Computed values

DFT-r2SCAN gives Mn substituting for Si at the Σ5 (210)[001] symmetric tilt grain boundary in fluorite NiSi2 (substituting for Si 0.2 Å from the boundary plane, one solute atom per 1.30 nm²) (remark: not checked against measurements) a segregation energy relative to a substitutional site in bulk NiSi2 (negative = favorable segregation) of 0.11 eV.